Crystal & Symmetry & System & Method & Mean distance from the Pb site to its 12 nearest neighbours [Å] \\
\hline
monoclinic lead calcium molybdenum oxide Pb2CaMoO6 & No. 12 & - & HSE06 hybrid DFT & 2.936 \\
rhombohedral lead zirconium oxide PbZrO3 & No. 167 & on the lattice of BaZrO3 & HSE06 hybrid DFT & 2.975 \\